When an O atom (bonded to 2 In and 2 Zn at 1.95 to 2.21 Å) in amorphous InGaZnO4 of low density (5.24 g/cm³) (defect-free, quenched sample 4) is calculated with LAK on r2SCAN geometries (remark: such values missed their lab check; a learned potential made the glass), the quadrupole coupling C_Q of ¹⁷O is -1.97 MHz.